Simulation summary

Compound	Space group	Method	net magnetization [μB per atom]
KCuUS3	Cmcm	r2SCAN	0.33
Mn2CrSe6	C2/m	r²SCAN+rVV10	0.92
Ba2ZnIrO6	Fm-3m	r2SCAN	0.00
InMo4O6	P4/mbm	r2SCAN	0.00
Na3CrCl6	P-31c	r²SCAN+U	0.30
KMn(SeO4)2	P-1	r2SCAN	0.00
Ruddlesden-Popper Sr3Mo2O7	-	r2SCAN	0.00
Mg3MnN4	Pmn21	r2SCAN	0.12
MnCrAsO6	P42nm	r²SCAN+U	0.00
Ce2NCl3	Ibam	r²SCAN+U	0.00
PdAuF6	P21/c	r²SCAN+rVV10	0.00
Tl2Ni(H2P2O7)2·2H2O	P-1	r²SCAN+U+rVV10	0.06
Li2EuSiO4	P3121	r2SCAN	0.88
3R-TaS2	R3m	r²SCAN+rVV10	0.00
BaInO3	Pm-3m	r2SCAN	0.20
AgNiCo3O8	C2/m	r²SCAN+U	0.00
BaMnAsF	P4/nmm	r2SCAN	0.00
GaCr4Se8	F-43m	r2SCAN	0.85
Ni2GaSbO6	R3	r²SCAN+U	0.00
ScV2O6	Cm	r²SCAN+U	0.00
skutterudite CeRu4As12	-	r2SCAN	0.00
Ca2VWO6	P21/c	r²SCAN+U	0.00
Eu(ClO4)3	P63/m	r2SCAN	0.38
Sr4Fe6O13	Iba2	r²SCAN+U	0.00
BaCuP2O7	P-1	r2SCAN	0.00
RuBr3	P63/mcm	r²SCAN+rVV10	0.07
CuRh(SO4)2	C2/m	r2SCAN	0.00
InCr4S8	F-43m	r2SCAN	0.85
BaSrCoF6	P-31c	r²SCAN+U	0.33
NiSnTeO6	P-31c	r²SCAN+U	0.00
V2WO6	P42/mnm	r²SCAN+U	0.00
Gd2Zn(SO4)2(TeO3)2	P-1	r2SCAN	0.67